DFT results

Task: estimate the LAK on r2SCAN geometries result for an O atom (bonded to 1 In and 3 Zn; 3.90 Å from the defect) at an O vacancy holding two H (charge +2; as one H on metal and a hydroxyl; the missing O was bonded to 4 Zn; nearest metals Zn at 1.9 Å, Zn at 1.9 Å, Zn at 2.1 Å, Zn at 3.2 Å and Zn at 3.4 Å) in amorphous In-Zn mixed oxide with a molar In-to-Zn ratio of 1:3 (remark: such values missed their lab check; a learned potential made the glass).
Answer: ¹⁷O NMR quadrupolar coupling parameter C_Q -1.66 MHz

Q: What does PBEsol on rescaled r2SCAN geometries give for interstitial F in WC in P-6m2 (under 1 bar of F2, if no compound forms) (remark: not checked against measurements)?
A: The log₁₀ solubility of F (F/host atomic ratio) at 100 °C is -42.9, the log₁₀ solubility of F (F/host atomic ratio) at 400 °C is -26.1 and the log₁₀ solubility of F (F/host atomic ratio) at 800 °C is -18.3.

Task: estimate the HSE06 on r2SCAN geometries result for an O atom (bonded to 1 In and 2 Ga; to 2 In and 2 Ga without the defect; 3.72 Å from the defect) at an O vacancy with one H 2.6 Å away (charge -1; as H on metal; the missing O was bonded to 2 In and 1 Zn; the metals nearest to the vacant site are In at 1.5 Å, In at 1.9 Å, Zn at 3.3 Å, Zn at 3.4 Å and Zn at 3.5 Å) in underdense amorphous InGaZnO4 of density 5.53 g/cm³ (remark: such values missed their lab check; a learned potential made the glass; the structure isn't a minimum in HSE06; metals trap two of the electrons, and in HSE06 such forms are almost never as stable as charge +1).
Answer: ¹⁷O NMR quadrupolar coupling parameter C_Q 3.44 MHz

Q: What does PBE0-D3(BJ) on r2SCAN+rVV10 geometries give for the reaction S-S + H2 → S-H + H-S of one molecule with one S-S bond in amorphous GeS2 (at one 2.06 Å bond picked for a low transition state, for a low product and as typical, with the attacked S bonded to 1 S and 1 Ge, and the leaving S to 1 S and 1 Ge at an angle of 101° to the bond) (remark: the same calculation in r2SCAN+rVV10 missed its lab check on reaction energies; a learned potential made the glass)?
A: The energy of reaction from the separated gas molecule and glass, negative when energetically favored is -1.30 eV.

Task: estimate the optB88-vdW on rev-vdW-DF2 geometries result for an ordered monolayer of the amine C8H19N (R-NH2 → RNH2*, R = octyl) on bare (0001)-oriented titanium surface (surface density 3.85 molecules per nm², 2 in each cell) (remark: this kind of calculation missed its lab check; r2SCAN+rVV10's magnetism here may be an artefact; such changes were mostly too negative; noisy by about 0.05 eV; without spin, though the layer may be magnetic).
Answer: ΔWF upon coating -2.43 eV

Q: What does r2SCAN+rVV10 give for F2 adsorbed on bare wurtzite ZnO(10-10) (coverage 0.75 per nm², reacted: split into 2 × F (on Zn), 1 F-F bond opened) (remark: the gap nearly closes, so it's sensitive to the cell and method)?
A: The Ec^nl contribution to E_ads is -0.11 eV.

Task: estimate the transition-state theory on RPBE//r2SCAN+rVV10 result for the reaction Cl* + H* → HCl(g) (recombinative desorption) at two bonded surface atoms (Al-Cl and As-H) on (110) face of AlAs, otherwise bare (A_cell = 1.36 nm²) (remark: r2SCAN+rVV10 missed its lab check on barriers).
Answer: common logarithm of the barrier-crossing rate coefficient in s⁻¹ at 400 °C 3.0, common logarithm of the barrier-crossing rate coefficient in s⁻¹ at 550 °C 4.9 and common logarithm of the barrier-crossing rate coefficient in s⁻¹ at 700 °C 6.2

Task: estimate the HSE result for a Si vacancy near the 4H-SiC/nitrided SiO2 interface, polar faces (1.3 Å into the 4H-SiC from interface 2, the C face, (000-1), of 4H-SiC against nitrided SiO2, at a site bonded to 2 C + 2 N, Fermi level at the VBM of 4H-SiC, against Si) (remark: one site in one model; includes a wider rearrangement of the stack; not checked against measurements).
Answer: formation energy of the defect with charge q = 0 4.70 eV, formation energy of the defect with charge q = -1 6.90 eV and formation energy of the defect with charge q = -2 9.91 eV

Q: What does RPBE//rev-vdW-DF2 give for CHCHCC(ads) → CCHCC(ads) + H(ads) on RuAl(110) with mixed Al/Ru termination (remark: not checked against measurements)?
A: The ΔE of reaction with adsorbates at infinite separation is 0.14 eV.

Q: What does r2SCAN ΔSCF on r2SCAN+rVV10 geometries give for a surface O atom (bonded to H and Zr; accepting an H bond from N; 0.4 Å above the adsorbate-free surface's top heavy atom) beside intact adsorbed (3-aminopropyl)triethoxysilane on hydroxyl-covered monoclinic ZrO2(-111) with a bridging OH density of 4.5 × 10¹⁴ cm⁻² (areal coverage of 0.75 per square nanometer) (remark: its lab check passed, but had no case like this; a bond of the surface opens)?
A: The O 1s BE (vs. E_vac of the adsorbate-free surface, one-point calibration to experiment) is 535.47 eV, the O 1s binding energy shift relative to the substrate peak is 0.81 eV, the initial-state contribution to the O 1s core-level shift relative to the substrate peak is -0.16 eV and the O 1s final-state shift vs. the substrate line is 0.97 eV.

Task: estimate the PBEsol on HSE06 geometries result for a complex of a vanadium atom occupying a Si lattice site and an interstitial H atom in 4H-SiC in P6_3mc (4H polytype, charge -2, spin 1, on the quasi-cubic site of Si, about Cs symmetry, nucleus: Si with 4 C at 1.82 to 1.91 Å, 3.08 Å from the atom with the most spin, mean of 2 alike) (remark: the isotropic part lacks core polarization).
Answer: ²⁹Si Fermi contact term -18.9 MHz and ²⁹Si dipolar hyperfine coupling T (A∥ = a_iso + 2T) -0.58 MHz

Q: What does r2SCAN-D4/SMD//B3LYP-D4 give for the aqueous cleavage of the Ge-Ge bond of Ge(OGeH3)2(GeH3)-GeH3 (a cluster model of germanium under its native oxide) by HF (explicit solvation by 3 further H2O, 1 mol dm⁻³ etchant, by an associative mechanism) (remark: this method missed its lab check; rough, as its top isn't a saddle; ωB97M-V's barriers for Ge and SiGe are far above those from measured etch rates)?
A: The Gibbs energy of activation at 25 °C taken as the largest increase from the reactants or any preceding minimum is 121.4 kJ mol⁻¹ and the log10 of the reaction rate per bond in 1/s from the Eyring equation at 25 °C with 1 M etchant is -8.5.

Q: What does r2SCAN ΔSCF on HSE06 geometries give for an O atom (bonded to 3 Ga at 1.96 to 2.02 Å and 1 In at 2.24 Å; 3.0 Å from the defect's centre; 6.3 Å into the amorphous InGa3Zn2O8 from the other interface) at interstitial O (charge -2; 6.5 Å into the amorphous InGa3Zn2O8 from the interface) in a stack of amorphous Al2O3 on amorphous InGa3Zn2O8 (remark: atoms' shifts narrowly missed their lab check; one small model of the interface; includes a wider rearrangement of the stack; atoms move off their sites)?
A: The O 1s core-level shift relative to the same atom in the defect-free structure is -1.08 eV.

Q: What does r²SCAN give for an O atom (bonded to 2 In and 1 Ga; 2.67 Å from the defect) at an O vacancy holding two H (charge 0; as two H on metals; the missing O was bonded to 1 In and 2 Ga; nearest metals Ga at 2.1 Å, In at 2.1 Å, Ga at 2.4 Å, Ga at 3.2 Å and In at 3.7 Å) in a-In–Ga–Zn–O with cation ratio In:Ga:Zn = 3:2:1 (remark: such values missed their lab check; a learned potential made the glass)?
A: The ¹⁷O NMR quadrupolar coupling parameter C_Q is 4.32 MHz and the ηQ is 0.56.

Q: What does r2SCAN with a full core hole give for an O atom (of a hydroxyl; neighbours Zn at 2.05 Å (which has 4 O), Zn at 2.05 Å (4 O), Ga at 2.19 Å (5 O); H at 0.977 Å; 0.98 Å from the defect) at interstitial H (charge +1; as a hydroxyl; nearest metals Zn at 2.4 Å, Zn at 2.4 Å, Zn at 2.5 Å, Ga at 2.6 Å and Ga at 2.7 Å) in amorphous Ga-Zn mixed oxide with a molar Ga-to-Zn ratio of 1:1 (smeared by 1 eV, energy axis anchored to the peak position measured for ZnO) (remark: not checked against measurements; a learned potential made the glass; includes a lasting rearrangement of the glass)?
A: The O K-edge peak absorption cross section (single peak) is 1.32 Mb.

Task: estimate the r2SCAN+rVV10 result for a 4-atom Ni cluster on Ir(111) (lowest heaped or upright form).
Answer: d_min(Ni-Ni) in the cluster 2.28 Å, nearest-neighbour distance to surface Ir 2.50 Å, net Bader charge of the cluster 0.74 e, μ_spin(cluster), Hirshfeld 4.1 μ_B and adhesion energy relative to the free cluster frozen in its supported geometry (positive = bound) 9.11 eV

Q: What does r2SCAN+rVV10 give for Ge(111) whose top Ge atoms each carry one Cl, after 1.6 O per nm² have adsorbed (1.25 nm² slab cell) (remark: a rebuilt layer, which a real surface needn't reach; this method missed its lab check on level shifts)?
A: The shift of the vacuum level from the unmodified surface, relative to the potential deep in the slab is 0.10 eV.

Task: estimate the r2SCAN ΔSCF on r2SCAN+rVV10 geometries result for a surface O atom (bonded to 2 La, and to Zr of the adsorbate; 0.2 Å below the adsorbate-free surface's top heavy atom) beside the adsorbed product of the step O-Zr(NMe2)3* + H2O → O-Zr(NMe2)2(OH)* + HNMe2 (earlier: Zr(NMe2)4 binds at O-H and loses NMe2 as HNMe2) on hydroxylated hexagonal La2O3(0001) surface at a coverage of 10.0 OH nm⁻² (areal coverage of 0.83 per square nanometer) (remark: its lab check passed, but had no case like this; one of several forms of this termination; the surface is metastable, as it has a lower form; the substrate's O line converged slowly; the product may have lower forms; a little less sure, as it converged slowly).
Answer: O 1s binding energy shift relative to the substrate peak 0.34 eV and O 1s final-state shift vs. the substrate line 0.25 eV

Q: What does r²SCAN give for AlP (F-43m) with Be replacing 3.12% of the Al atoms (7.6×10²⁰ cm⁻³) (periodically repeated neutral dopants, lattice constants fixed at the undoped r2SCAN values, no SOC) (remark: not checked against measurements)?
A: The calculated undoped host band gap is 1.933 eV.

Q: What does r²SCAN give for W substituting for Ni at the coincidence interface of NiAl(110) with N-terminated wurtzite AlN(000-1) (substituting on the most open Ni site, one solute atom per 0.93 nm², matched at 8:11 surface cells, rotated by 12.4°, AlN strained by 3.7% and -2.7%) (remark: not checked against measurements; an idealized interface, with no sites tried inside the AlN)?
A: The energy of the segregated solute minus that of the solute on a substitutional site in bulk NiAl is 0.08 eV.

Q: What does r²SCAN give for a single additional Mn atom in RuSi in Pm-3m (in a Si site, the original Si pushed off it)?
A: The μ(Mn) is 3.78 μ_B, the defect relaxation volume is 26.0 Å^3, the shortest Mn-Ru interatomic distance is 2.62 Å and the shortest Mn-Si interatomic distance is 2.65 Å.

Task: estimate the ωB97M-V/C-PCM//B3LYP-D4 result for H2PO4⁻ attack on a Si(CH3)(OH)2-NHSiH3 cluster representing SiCN with Si–N bond rupture in aqueous medium (explicit solvation by 3 further H2O, 1 mol dm⁻³ etchant, by an associative mechanism) (remark: this method missed its lab check; the change with temperature is unreliable; ωB97M-V's Si-N barriers are far below those from measured etch rates).
Answer: log10 of the reaction rate per bond in 1/s from the Eyring equation at 80 °C with 1 M etchant 0.6 and log10 of the reaction rate per bond in 1/s from the Eyring equation at 160 °C with 1 M etchant 0.8

Q: What does PBE0-D3(BJ) on r2SCAN+rVV10 geometries give for one triplet O2 molecule in glassy CaMgSi2O6 (site of lowest insertion energy in one supercell, nearest atom of the unperturbed glass 2.45 Å from its center, tightest contact O–O 2.63 Å) (remark: not checked against measurements; a learned potential made the glass; the search can miss sites where the gas takes an electron or reacts)?
A: The solution energy E_sol (gas-phase reference, negative = bound) is 0.15 eV.

Task: estimate the ωB97X-D3(BJ) result for the gas-phase reaction CoCp2 + Si(OCH3)(OSiH3)3 → Co(CH3O)Cp + Si(OSiH3)3(cyclo[CHCHCHCHCH]) (second reactant: a molecular model of a methoxy group; surface modeled: silica).
Answer: distance between the newly bonded Co and O atoms in the first product 1.77 Å, Mayer bond order of the first product's new cobalt–oxygen bond 0.96, Hirshfeld stockholder charge on the first product's cobalt atom 0.37 e, length of the newly formed Si–C bond in the second product 1.87 Å, Mayer bond order of the new Si-C bond in the second product 0.98 and Hirshfeld charge of the reaction-site Si atom in the second product 0.56 e

Task: estimate the r²SCAN result for a Ga atom (bonded to 5 O at 1.88 to 2.10 Å) in a-In–Ga–Zn–O with cation ratio In:Ga:Zn = 2:3:1 (melt-quench model no. 4, without defects) (remark: such values missed their lab check; a learned potential made the glass).
Answer: C_Q (e²qQ/h) of ⁷¹Ga 19.7 MHz and ηQ 0.50

Task: estimate the PBEsol on HSE06 geometries result for F on O's site next to interstitial H in HfSiO4 in I41/amd (charge +1, spin 1/2, about C1 symmetry, nucleus: F with 1 Si at 1.70 Å and 2 Hf at 2.28 to 2.60 Å, part of the defect, 2.01 Å from the atom with the most spin) (remark: this charge is never the stable one).
Answer: Voronoi spin population of the atom 0.063 electrons

Q: What does r²SCAN give for a complex of a Si atom occupying an As lattice site and an interstitial Li atom (Si_As–Li_i) in zinc blende GaAs in F-43m (charge 0, C3v symmetry, local vibrational mode: the 3rd highest of 4, shared by the defect's Si and Li, 2-fold degenerate)?
A: The harmonic frequency ω is 358 cm^-1, the ω_harm (64-site cell, 1 k-point) is 362 cm^-1, the harmonic vibrational wavenumber after ⁷Li → ⁶Li substitution of the defect Li atom is 360 cm^-1 and the wavenumber ν̃ in the harmonic approximation (Si-30 replacing Si-28 on the defect's Si site) is 350 cm^-1.

Task: estimate the TASK result for a vacant Ge site near the boundary between SiO2 and a Ge(001) substrate (Ge side of interface 1, 7.7 Å in, site bound to 4 Ge) (remark: one site in one model; one charge is only metastable; not converged with the cell's size; the same calculation in HSE06 missed its lab check).
Answer: defect level (+1/0) above EV of germanium -0.36 eV, defect level (0/-1) above EV of germanium -0.08 eV and defect level (-3/-4) above EV of germanium 0.99 eV

Task: estimate the r²SCAN result for a complex of an Al atom occupying a Zr lattice site and an interstitial H atom (Al_Zr–H_i) in ordered Hf0.5Zr0.5O2 in Pc (spin magnetic moments of 1 and 0 μB in charge states -1 and -2, respectively, metastable in charge state -1) (remark: one charge is never the lowest (negative U)).
Answer: generalised configuration coordinate offset ΔQ between the -1 and -2 charge states 4.99 amu^½ Å and largest atomic displacement between the -1 and -2 charge states 0.54 Å

Task: estimate the HISS result for a complex of a F atom occupying an O lattice site and a Mg atom occupying a Si lattice site (FO–MgSi) in α-quartz SiO2 (total magnetic moment 1 μB for q = 0 and 0 μB for q = -1) (remark: the carrier changes its orbital on the way; from an extrapolated curve; such barriers missed their lab check, and real ones can be far lower).
Answer: classical hole capture barrier at charge -1 from the configuration coordinate diagram 0.22 eV

Q: What does BEEF-vdW on rescaled rev-vdW-DF2 geometries give for Ir_Si in WSi2(112) (tetragonal phase, Si termination, depth 2.5 Å) (remark: the same calculation in rev-vdW-DF2 missed its lab check on pure metals)?
A: The substitution energy E_sub (Ir on the Si site, elemental solid reference states) is 1.57 eV and the energy of segregation from the corresponding site 4.4 Å deep to this site (negative if favorable) is -0.73 eV.

Q: What does TASK give for Sn_Ga with added F near the a-Al2O3/a-InGaZnO4 interface (0.6 angstroms inside the InGaZnO4 (amorphous) from interface 1) (remark: one site in one model; one charge is only metastable; the passivant doesn't stay bonded at the defect; includes a wider rearrangement of the stack; its depth differs with its charge; the same calculation in HSE06 missed its lab check)?
A: The (+1/0) charge transition level above the a-InGaZnO4 VBM is -1.98 eV.